Simulation summary

Compound  Space group  Case  Method  Largest spin moment on one atom [μB]
FeWO$_{4}$Cl  Pmmn, No. 59  parallel (FM) spin order  r2SCAN+rVV10  4.077